Calculated properties

We ran LDA on ZnCdSe2 (P-4m2) (+2% (001) biaxial strain) and found that its electron effective mass m* is 0.05 m0.